First-principles data

## a 4-atom Sb cluster on TiN(111), with a full layer of O in the places of the next N, lowest form found, unreacted with the surface
r²SCAN+rVV10 results
remark: this method missed its lab check; an idealized termination
energy gain per atom on clustering of isolated adatoms (positive if clustering is favourable): 1.77 eV
dissociation energy for loss of one atom as an isolated adatom: 2.34 eV
average binding energy per atom of the supported cluster, free-atom reference (positive = bound): 2.41 eV
energy to split into supported clusters of 2 and 2 atoms: 2.90 eV

## clean MgO(100) surface with an adsorbed Nb_5 cluster, lowest-energy isomer identified, without surface reaction
rev-vdW-DF2 results
remark: the same calculation in r2SCAN+rVV10 missed its lab check
energy gain per atom on clustering of isolated adatoms (positive if clustering is favourable): 3.17 eV
dissociation energy for loss of one atom as an isolated adatom: 3.64 eV
formation energy per atom relative to the bulk metal: 2.52 eV
energy to split into supported clusters of 3 and 2 atoms: 4.17 eV

## 4-atom manganese nucleus on the surface of monolayer MoTe2, lowest-energy isomer identified, without surface reaction
GGA-PBEsol results
remark: the same calculation in r2SCAN+rVV10 missed its lab check; an atom lies within the surface; includes the cost of raising sunken adatoms to the surface; rests on an intact structure that is metastable against reacting with the surface
energy gain per atom on clustering of isolated adatoms (positive if clustering is favourable): -1.31 eV
dissociation energy for loss of one atom as an isolated adatom: -2.10 eV

## a 4-atom Mg cluster on bare β-Mo2N(001), lowest form found, unreacted with the surface
GGA-PBEsol results
remark: the same calculation in r2SCAN+rVV10 missed its lab check; a larger cell may hold a lower, longer shape
energy gain per atom on clustering of isolated adatoms (positive if clustering is favourable): 0.30 eV
dissociation energy for loss of one atom as an isolated adatom: 0.54 eV
formation energy per atom relative to the bulk metal: -0.43 eV
average binding energy per atom of the supported cluster, free-atom reference (positive = bound): 2.14 eV
energy to split into supported clusters of 2 and 2 atoms: 0.72 eV

## a 4-atom Ir cluster on bare monoclinic ZrO2(-111), lowest form found, unreacted with the surface
rev-vdW-DF2 results
remark: the same calculation in r2SCAN+rVV10 missed its lab check; rests on an intact structure that is metastable against reacting with the surface
energy gain per atom on clustering of isolated adatoms (positive if clustering is favourable): 1.88 eV
dissociation energy for loss of one atom as an isolated adatom: 2.54 eV
energy to split into supported clusters of 2 and 2 atoms: 3.05 eV

## Sb 6-atom cluster on dimerized Si(100)-(2×1) carrying a single H on every dimer atom, lowest-energy isomer identified, without surface reaction
GGA-PBEsol results
remark: the same calculation in r2SCAN+rVV10 missed its lab check; rests on an intact structure that is metastable against reacting with the surface; a cluster changed between flat and heaped in this method; the flat form isn't level
energy gain per atom on clustering of isolated adatoms (positive if clustering is favourable): 1.81 eV
dissociation energy for loss of one atom as an isolated adatom: 2.51 eV
average binding energy per atom of the supported cluster, free-atom reference (positive = bound): 2.67 eV
energy to split into supported clusters of 4 and 2 atoms: 1.65 eV
energy to split into supported clusters of 3 and 3 atoms: 3.04 eV

## cluster of 2 titanium atoms on hydroxylated monoclinic HfO2(-111) with terminal and bridging OH densities of 2.3 and 2.3 per nm², lowest energy found, reactions with the surface allowed
r²SCAN+rVV10 results
remark: this method missed its lab check; may include a change of the surface itself; it reacts with the surface, and a lower structure may well be missing
energy gain per atom on clustering of isolated adatoms (positive if clustering is favourable): 0.59 eV

## Sn4 cluster on Pt(111), lowest-energy isomer identified, without surface reaction
RPBE results
remark: the same calculation in r2SCAN+rVV10 missed its lab check
energy gain per atom on clustering of isolated adatoms (positive if clustering is favourable): -0.26 eV
dissociation energy for loss of one atom as an isolated adatom: -0.46 eV
average binding energy per atom of the supported cluster, free-atom reference (positive = bound): 4.25 eV
energy to split into supported clusters of 2 and 2 atoms: -0.57 eV

## a 3-atom W cluster on bare monoclinic WO3(001), lowest form found, unreacted with the surface
GGA-PBEsol results
remark: the same calculation in r2SCAN+rVV10 missed its lab check; may include a change of the surface itself; an atom lies within the surface; includes the cost of raising sunken adatoms to the surface; rests on an intact structure that is metastable against reacting with the surface; the flat form may be barely stable, or a saddle; the flat form isn't level
energy gain per atom on clustering of isolated adatoms (positive if clustering is favourable): -0.45 eV
dissociation energy for loss of one atom as an isolated adatom: -0.37 eV

## supported Sb_3 cluster on SiC(0001) (4H polytype, one terminal H on every top Si site), lowest-energy isomer identified, without surface reaction
rev-vdW-DF2 results
remark: the same calculation in r2SCAN+rVV10 missed its lab check; rests on an intact structure that is metastable against reacting with the surface
energy gain per atom on clustering of isolated adatoms (positive if clustering is favourable): 1.86 eV
dissociation energy for loss of one atom as an isolated adatom: 2.35 eV

## Mg_5 on low-temperature (α) cristobalite SiO2(101), 4.9 F·nm⁻², lowest-energy isomer identified, without surface reaction
rev-vdW-DF2 results
remark: the same calculation in r2SCAN+rVV10 missed its lab check
energy gain per atom on clustering of isolated adatoms (positive if clustering is favourable): 0.21 eV
dissociation energy for loss of one atom as an isolated adatom: 0.24 eV
formation energy per atom relative to the bulk metal: 1.03 eV
average binding energy per atom of the supported cluster, free-atom reference (positive = bound): 0.34 eV
energy to split into supported clusters of 3 and 2 atoms: 0.78 eV

## Re_3/CoSi2(111) (bare, Si-Co-Si-terminated), lowest-energy isomer identified, without surface reaction
RPBE results
remark: the same calculation in r2SCAN+rVV10 missed its lab check; rests on an intact structure that is metastable against reacting with the surface
energy gain per atom on clustering of isolated adatoms (positive if clustering is favourable): -0.92 eV
dissociation energy for loss of one atom as an isolated adatom: 0.33 eV
formation energy per atom relative to the bulk metal: 1.56 eV
average binding energy per atom of the supported cluster, free-atom reference (positive = bound): 5.48 eV